First-principles data

DD-PBE0 on HSE06 geometries run on baddeleyite-type HfO2, zirconium incorporated on the hafnium sublattice (ZrHf), charge -1, spin 1/2, about C1 symmetry, nucleus: Hf with 7 O at 2.05 to 2.25 Å, 5.77 Å from the atom with the most spin (remark: hardly checked against measurements for such a metal; the orbital term is left out, and may be large; the isotropic part lacks core polarization) finished: isotropic ¹⁷⁷Hf hyperfine coupling a = 9.02 MHz, axial ¹⁷⁷Hf hyperfine coupling b (A∥ = a + 2b) = -0.24 MHz
PBEsol on HSE06 geometries run on ordered Hf0.5Zr0.5O2 in Pc, No. 7, gallium incorporated on the hafnium sublattice (GaHf), polar orthorhombic phase, Hf and Zr in alternate (001) planes, charge 0, spin 1/2, about C1 symmetry, nucleus: Hf with 7 O at 2.03 to 2.28 Å, 4.7 Å from the atom with the most spin (remark: a lower, rearranged state exists; the isotropic part lacks core polarization) finished: isotropic ¹⁷⁷Hf hyperfine coupling a = 1.61 MHz, axial ¹⁷⁷Hf hyperfine coupling b (A∥ = a + 2b) = 1.17 MHz